r²SCAN run on K4Au7Ge2 (space group R-3m), (01-15) surface finished: surface energy σ = 0.5 J m-2
LDA run on Ti2Ta3Mo4 (space group I4/mmm), (109) surface finished: surface energy σ = 2.7 J m-2